First-principles data

| Crystal | Space group | System | Method | Remark | Result |
|---|---|---|---|---|---|
| glassy Zn₂SiO₄ | - | reaction Si-O + NH3 → Si-NH2 + H-O of one molecule with one Si-O bond, at one typical 1.63 Å bond of the attacked SiO4 unit, leaving O shared by 1 Si and 2 Zn, its other bonds at 124° and 129° to this one | rev-vdW-DF2 on r²SCAN+rVV10 geometries | not checked against measurements; a learned potential made the glass; other bonds change too; the search is unsure in glasses with a metal; counted from a lower form of the glass | energy of the molecule beside the bond before it reacts (relative to the free gas and the empty glass) 0.13 eV |
| amorphous Si₂N₂O with surface concentrations [NH₂] = 1.7 nm⁻², [OH] = 3.4 nm⁻² and [NH] = 3.4 nm⁻² | - | etch step (*N)(*O)2SiF + HCl(g) → (*N)(*O)SiClF + *OH (HCl breaking the Si-O back bond), Si site, starting neighbours F 1.59 Å, O 1.62 Å, O 1.62 Å, N 1.70 Å, the 1.62 Å bond breaks, 1.18 nm² surface cell | transition-state theory on HSE06-D3(BJ)//r²SCAN+rVV10 | r2SCAN+rVV10 missed its lab check on barriers; its edge-sharing tetrahedra may be unusually reactive; one patch of a glass that a learned potential made; one site of one small amorphous model; the surface is metastable, as it has a lower form | log10 of the rate of crossing the barrier in s⁻¹ (from the gas at 1 Torr, per free site, 25 °C) -9.2; log10 of the rate of crossing the barrier in s⁻¹ (from the gas at 1 Torr, per free site, 250 °C) -4.4; log10 of the rate of crossing the barrier in s⁻¹ (from the gas at 1 Torr, per free site, 600 °C) -1.7 |
| initially unpassivated AlN(10-10) with fluorine adsorbed to an areal density of 6.5 atoms/nm² | - | reaction HF(g) → F(surface) + 1/2 H2(g), cell area 0.93 nm² | r²SCAN+rVV10 | not checked against measurements; a rebuilt layer, which a real surface needn't reach | mean reaction energy (from zero up to this coverage) -1.91 eV |
| TiN | Fm-3m | point defect Cᵢ, secondary low-energy C kick-out site at N, 1-fold N coordination, off-site N relaxation, 0.44 Å from nearest ideal N site | PBEsol on rescaled r²SCAN geometries | not checked against measurements | relative energy (above r2SCAN's most stable site, which has C next to 1 N, host N displaced off the lattice sites; without zero-point energy) 0.27 eV |
| CsCl-type RuAl Σ3 (111)[1-10] symmetric tilt boundary with W replacing Ru | - | 3.24 at/nm² of solute | PBEsol + Landauer transport | the same calculation in r2SCAN missed its lab check on pure metals' clean boundaries; may not be converged | specific resistance added to the clean boundary's 0.57 fΩ m²; specific resistance 2.07 fΩ m²; mean electron reflection probability 74.2 %; Landauer conductance per area 0.3579 ×10¹⁵ S/m² |
| bare Mo(110) surface | - | surface Mo atom (bonded to H and 10 Mo, and to C of the adsorbate; level with the adsorbate-free surface's top heavy atom) beside intact adsorbed MgCp2, surface coverage 0.89 nm⁻² | r²SCAN on r²SCAN+rVV10 geometries | partly dissociated, with a bond stretched by over 18% | Bader charge of Mo (ground state) 0.14 e; Bader charge of Mo (with the core hole, counting its charge) -0.32 e |
| transfer of one hydrogen atom from Si₃H₈* to the surface, leaving SiH₃SiHSiH₃*, on CoSi(100) (Co/Si-terminated, 3.4 preadsorbed CH₂CHCH₂/nm²) | - | A = 1.17 nm² | rev-vdW-DF2 | this method missed its lab check on clean surfaces' barriers; the layer rearranges into a higher form than its reference, and a lower one may exist | reverse activation barrier from the separately adsorbed products 0.28 eV; energy of the transition state relative to the gas-phase reactant -1.23 eV |
| freestanding monolayer h-BN | - | one impact of a neutral 25 eV Xe atom, incident along the normal, on a line that passes 0.71 Å from B at the top and 0.73 Å from N at the top, slab at 0 K, at the moment of the greatest force on the projectile | PBEsol on r²SCAN geometries | not checked against measurements; one trajectory, not a mean | potential energy (relative to the slab at rest and the projectile far away) 7.22 eV |
| C | Fd-3m | point defect La_C, charge state q = 0, spin S = 1/2, defect density 1×10²⁰ cm⁻³ | PBEsol (partly with r²SCAN force constants) + T-matrix and Boltzmann transport | the same calculation in r2SCAN missed its lab check; leaves out scattering by the defect's spin or reorientation; rough, as its electronic state depends on the k-points; the force constants are rough; sensitive to a small gap between the defect's levels | mean phonon-defect scattering rate from the force-constant change alone (4 THz) 1.2 ns⁻¹; mean phonon-defect scattering rate from the force-constant change alone (6 THz) 7.7 ns⁻¹; mean phonon-defect scattering rate from the force-constant change alone (8 THz) 38 ns⁻¹; mean phonon-defect scattering rate from the force-constant change alone (12 THz) 310 ns⁻¹; mean phonon-defect scattering rate from the force-constant change alone (16 THz) 190 ns⁻¹; mean phonon-defect scattering rate from the force-constant change alone (24 THz) 140 ns⁻¹ |
| ZnSe (F-43m) with Al on 3.12% of the Zn sites (6.9×10²⁰ cm⁻³) | - | periodic array of neutral dopants, at the undoped r2SCAN lattice, site symmetry -43m | r²SCAN | not checked against measurements | mean nearest-neighbor distance of Al 2.419 Å; displacement of Al from the lattice site 0.00 Å; mean nearest-neighbor distance of the replaced atom in the undoped host 2.454 Å |
| sapphire (Al₂O₃) | - | point defect Nᵢ, net charge +3 e | r²SCAN | - | on-site force constant of N (softest direction) 25.2 eV/Å²; on-site force constant of N (intermediate direction) 25.2 eV/Å²; on-site force constant of N (stiffest direction) 41.5 eV/Å² |
| reaction Rh(hfac)(CO)2(g) + 5/2 H2(g) → Rh(s) + 2 CF3CHO(g) + 2 CO(g) + CH4(g) | - | hfac: hexafluoroacetylacetonate | optB88-vdW//rev-vdW-DF2 | this method missed its lab check, putting depositions too far uphill | electronic reaction energy 1.04 eV; reaction free energy with each gas at 1 bar (200 °C) -0.35 eV; reaction free energy with each gas at 1 bar (300 °C) -0.68 eV; reaction free energy with each gas at 1 bar (400 °C) -0.99 eV |
| amorphous In-Zn mixed oxide with a molar In-to-Zn ratio of 2:1 | - | Zn atom (bonded to 4 O at 1.90 to 2.05 Å), defect-free quenched configuration #5 | HSE06 on r²SCAN geometries | such values missed their lab check; a learned potential made the glass | quadrupole coupling C_Q of ⁶⁷Zn -13.2 MHz |
| gaseous HfCl3(hmds) | - | name: (bis(trimethylsilyl)amido)trichlorohafnium | binary-encounter-Bethe (BEB) theory on G0W0 levels//ωB97X-D3(BJ) | not checked against measurements | peak total electron-impact ionization cross section 41.9 Å²; electron energy at the peak of the ionization cross section 70 eV |
| pair of substitutional C atoms on adjacent top and bottom S sites in freestanding monolayer 2H-MoS₂ | - | - | rev-vdW-DF2 | a lower bound, as the guest's own compounds aren't counted; not checked against measurements | formation energy when neutral (Mo-rich, with C from graphite) 4.40 eV; formation energy when neutral (S-rich, with C from graphite) 7.08 eV |
| SiH₂Cl–H bond-breaking step SiH₃Cl* → SiH₂Cl* + H* on Si-terminated t-WSi₂(112) with 4.0 N(CH₃)₂ nm⁻² preadsorbed | - | A = 1.24 nm² | rev-vdW-DF2 | this method missed its lab check on clean surfaces' barriers | activation barrier from the adsorbed reactant 0.72 eV; reverse activation barrier from the separately adsorbed products 1.36 eV; energy of the transition state relative to the gas-phase reactant 0.41 eV |
| interstitial Cl in amorphous In-Ga-Zn-O with an In:Ga:Zn atomic ratio of 1:1:4 | - | site-averaged value | HISS | a learned potential made the glass; not checked against measurements; a lower hop is often missed; one hop doesn't show how mobile it is | lowest single-hop barrier (charge -1, Cl moves to another place) 1.64 eV |
| Re4/Pt(111) | - | no reaction with the surface | GGA-PBEsol | the same calculation in r2SCAN+rVV10 missed its lab check | energy of the heaped or upright form less the flat-lying form 1.07 eV |
| Al₂Au | Fm-3m | vacancy-mediated Fe diffusion, occupying the Al lattice site, associated with a missing Al atom | RPBE on r²SCAN geometries | not checked against measurements | solute-vacancy binding energy (positive if they attract) 0.31 eV |
| gas-phase protolysis Pt(CH3)2(cod) + CH3CH(CH3)OH → Pt(CH3CH(CH3)O)(CH3)(cod) + CH4 | - | cod: 1,5-cyclooctadiene | PW6B95-D3(BJ)//ωB97X-D3(BJ) | the same calculation in ωB97M-V missed its lab check on transition metals' reaction enthalpies | reaction enthalpy at 298 K -33.6 kJ/mol |
| β-Ga₂O₃ | C2/m | point defect Re_Ga, Ga site with 4 O ligands, mean bond length 1.84 Å, net spin moment 0 μB when the charge is +4 and 1 μB when it is +3, metastable geometry at charge +3 | HISS | such values missed their lab check | relaxation energy (charge +4, from the geometry of charge +3) 1.47 eV; relaxation energy (charge +3, from the geometry of charge +4) 1.71 eV |
| zinc-blende SiGe | F-43m | point defect Fe_Si, an ordered alloy, charge 0, spin 2, about C3v symmetry, nucleus: Si with 4 Ge at 2.40 to 2.42 Å, 3.92 Å from the atom with the most spin, mean of 3 alike | HSE | the isotropic part lacks core polarization | principal ²⁹Si hyperfine value (smallest in size) -3.75 MHz; principal ²⁹Si hyperfine value (middle in size) -4.21 MHz; principal ²⁹Si hyperfine value (largest in size) -5.96 MHz |
| a-SiO₂ surface with an areal OH density of 4.1 × 10¹⁴ cm⁻² | - | reaction O-H* + O-SiMe(OMe)2* → (O)2SiMe(OMe)* + MeOH (later ligand exchange; following O-H* + SiMe(OMe)3 → O-SiMe(OMe)2* + MeOH; the grafted Si is bonded to one O of the surface), simulation cell of area 1.45 nm² | rev-vdW-DF2//r²SCAN+rVV10 | r2SCAN+rVV10 missed its lab check on barriers; one patch of a glass that a learned potential made | activation barrier 1.12 eV; reverse barrier (from the adsorbed products) 0.79 eV |
| amorphous In-Ga-Zn oxide (In:Ga:Zn = 3:2:1) | - | Ga atom (bonded to 4 O at 1.83 to 1.90 Å), defect-free, quenched sample 3 | r²SCAN | such values missed their lab check; a learned potential made the glass | quadrupole coupling C_Q of ⁷¹Ga -17.6 MHz; field-gradient asymmetry η 0.64 |
| amorphous In-Zn mixed oxide with a molar In-to-Zn ratio of 1:3 | - | Zn atom (neighbours O at 1.96, 2.05 and 2.08 Å; H at 1.75 Å; nearest metal Zn at 2.86 Å; 1.75 Å from the defect) at an O vacancy holding two H (charge 0; as two H on metals; the missing O was bonded to 3 In and 1 Zn; nearest metals In at 1.7 Å, Zn at 2.3 Å, In at 2.4 Å, In at 2.7 Å and In at 3.6 Å) | LAK ΔSCF on r²SCAN geometries | not checked against measurements; a learned potential made the glass | core-level Zn 2p binding-energy shift (relative to its element's mean in the defect-free film) 0.18 eV |
| amorphous In-Ga mixed oxide with a molar In-to-Ga ratio of 1:5 | - | O atom (bonded to 1 In and 2 Ga; 3.43 Å from the defect) at interstitial H (charge +1; as a hydroxyl; nearest metals Ga at 2.3 Å, Ga at 2.5 Å, Ga at 2.5 Å, Ga at 2.7 Å and Ga at 3.2 Å) | HSE06 on r²SCAN geometries | such values missed their lab check; a learned potential made the glass | quadrupole coupling C_Q of ¹⁷O 5.94 MHz |
| polar orthorhombic (Pca21) ZrO2 with N on 3.12% of the anion sites and compensating vacancies on 1.56% of the O sites | - | (001) film at +2% biaxial strain, Zr32O61N2 cell, uniform polarization reversal through the tetragonal structure | HSE06 on r²SCAN+rVV10 geometries | the tetragonal structure is distorted | calculated band gap (at the transition state) 4.6 eV |
| N on O's site near the interface of Al2O3 on Al0.25Ga0.75N(0001) | - | 1.0 Å into the amorphous Al2O3 from interface 1, the Ga face, (0001), of Al0.25Ga0.75N against Al2O3, at a site bonded to 2 Al + 1 Ga | HISS | one site in one model; a metastable level in HSE06; not converged with the cell's size; the same calculation in HSE06 missed its lab check | transition level above valence band of Al0.25Ga0.75N (+1/0) 1.19 eV |
| CrO₂Cl₂ + SiH₃ → CrO₂Cl + SiH₃Cl (abstraction, gas phase) | - | - | r²SCAN-D4//ωB97X-D3(BJ) | the same calculation in ωB97M-V missed its lab check on activation energies | activation enthalpy at 298 K (from separated reactants, doublet path) -26.2 kJ/mol |
| Ni(iPr-amd)2 adsorbed on Al/Ni-terminated NiAl(110) precovered with 12.2 Al per nm² | - | 1.64 nm² cell, iPr-amd: N,N'-diisopropylacetamidinate | RPBE//rev-vdW-DF2 | the same calculation in rev-vdW-DF2 missed its lab check on clean surfaces; the surface itself rearranges | adsorption energy (negative if bound) -0.65 eV |
| Zn-substituted GaAlAs₂ (P-4m2, 6.25% of Al atoms replaced, dopant density 6.8×10²⁰ cm⁻³) | - | atomically ordered alloy, neutral dopants on a regular lattice, r2SCAN cell of the dopant-free crystal, SOC off | HSE06 on r²SCAN geometries | this method missed its lab check | optical effective mass along c (undoped host with as many holes in rigid bands) 0.467 m_e; optical effective mass perpendicular to c (undoped host with as many holes in rigid bands) 0.471 m_e |
| Al₃Sc (L12, Cu3Au structure type), Σ5 (310)[001] symmetric tilt GB, Ta on Sc site | - | solute on the Sc site 0.4 Å away from the interface plane, boundary area of 1.06 nm² per solute atom | r²SCAN | not checked against measurements | segregation energy from a substitutional site in bulk Al3Sc (negative if bound) 0.25 eV |